Simulation summary

When the band of the O-H stretch of OH bonded to Hf and Ti (one mode per cell) at the reacting site after the step Hf-O-H* + TiCl4 → Hf-O-TiCl3* + HCl (earlier: HfCl4 binds at O-H and loses Cl as HCl, then H2O replaces the grafted group's Cl with OH, releasing HCl (three times)) on α-cristobalite SiO2(101) surface with 4.9 single silanol groups per nm² (1.6 nm² cell) is calculated with GGA-PBEsol (remark: the product may have lower forms), the average interatomic distance in the bonds that stretch is 0.974 Å.